* Ca2 Ru1 Zn3 [R-3m, rhombohedral]: HSE06 hybrid DFT ΔE<sub>f</sub> -0.22 eV per atom
* Hf5 Ta2 [I4/mmm, tetragonal]: LAK (remark: doubtful: it includes the strain energy of another functional's geometry) ΔE<sub>f</sub> 0.15 eV per atom